First-principles data

Within HSE06-D3(BJ)//r²SCAN+rVV10, the reaction Hf(hfac)2* + Cl* + Hhfac(g) → Hf(hfac)3* + HCl(g) at a top Hf atom (originally bonded to 4 O and 3 Cl) on m-HfO<sub>2</sub>(-111) chlorinated to 9.2 Cl per nm² (in-plane supercell area: 1.31 nm2) (remark: not checked against measurements; a state may be metastable; crowded by its periodic images; includes the strain of a crowded layer; may include a rearrangement of the surface) is found to have a reaction energy for uptake of the ligand of 0.00 eV.